{"formula": "Ga2Rh2Sr", "sg": "Fddd", "xc": "HSE06 with spin–orbit coupling", "300 K thermoelectric power (TEP) without doping [μV K⁻¹]": -89, "600 K thermoelectric power (TEP) without doping [μV K⁻¹]": -71, "900 K thermoelectric power (TEP) without doping [μV K⁻¹]": -47}
{"formula": "F4Pt", "sg": "Fdd2", "xc": "r2SCAN with spin–orbit coupling", "remark": "The undoped crystal's own electrons and holes change the coefficient by 10 μV/K or more up to 10¹⁸ per cm³ at 900 K, and the second set's often at heavier doping and lower temperature too. Those values hang on the gap, and on giving electrons and holes the same relaxation time. r2SCAN usually makes a gap too narrow. HSE06 gives these bands a gap of 3.33 eV; The holes are so heavy that they may hop rather than move in bands, which the calculation assumes", "900 K thermoelectric power (TEP) without doping [μV K⁻¹]": -462}
{"formula": "As4HfNi2Pd2Ti2", "sg": "Pm", "xc": "HSE06 with spin–orbit coupling", "undoped Seebeck coefficient along the best-conducting direction at 300 K [μV K⁻¹]": -12, "undoped Seebeck coefficient along the best-conducting direction at 600 K [μV K⁻¹]": 11, "undoped Seebeck coefficient along the best-conducting direction at 900 K [μV K⁻¹]": 32, "undoped Seebeck coefficient along the second-best conducting direction at 300 K [μV K⁻¹]": -14, "undoped Seebeck coefficient along the second-best conducting direction at 600 K [μV K⁻¹]": -38, "undoped Seebeck coefficient along the second-best conducting direction at 900 K [μV K⁻¹]": -47}
{"formula": "Cu2GeS2Te2Zn", "sg": "C2", "xc": "r2SCAN with spin–orbit coupling", "remark": "The undoped crystal's own electrons and holes change the coefficient by 10 μV/K or more up to 10¹⁹ per cm³ at 600 K and up to 10²⁰ at 900 K, and the second set's often at heavier doping and lower temperature too. Those values, of which some even have their sign reversed, hang on the gap, and on giving electrons and holes the same relaxation time. r2SCAN usually makes a gap too narrow. HSE06 gives these bands a gap of 0.93 eV", "undoped Seebeck coefficient along the best-conducting direction at 300 K [μV K⁻¹]": -378, "undoped Seebeck coefficient along the best-conducting direction at 600 K [μV K⁻¹]": -219, "undoped Seebeck coefficient along the best-conducting direction at 900 K [μV K⁻¹]": -140, "undoped Seebeck coefficient along the second-best conducting direction at 300 K [μV K⁻¹]": -422, "undoped Seebeck coefficient along the second-best conducting direction at 600 K [μV K⁻¹]": -180, "undoped Seebeck coefficient along the second-best conducting direction at 900 K [μV K⁻¹]": -113}